First-principles data

compound, symmetry, functional, effective mass of electrons [m_e]
InAg2BSe4, No. 82, r²SCAN-L, 0.11